NaAg4Ga2(112) surface (I4/mmm, no. 139); r2SCAN meta-GGA; γ_surf: 0.7 J/m²